hexagonal GaN, complex of a Li dopant on a Ga site and a Fe dopant on a Ga site, charge +1, spin 3, about Cs symmetry, nucleus: Ga with 4 N at 1.93 to 1.95 Å, 4.54 Å from the atom with the most spin, mean of 2 alike by r2SCAN on HSE06 geometries (remark: may be spin-contaminated; the isotropic part lacks core polarization; in a test radical the isotropic part was over 25% off the all-electron value) => gallium-69 contact hyperfine constant -17.1 MHz, Ga-69 dipolar hyperfine constant A_dip (A∥ = A_iso + 2A_dip) 0.37 MHz